ZrLuO3F (P2_1, #4) by r²SCAN -> ΔHf -3.91 eV atom⁻¹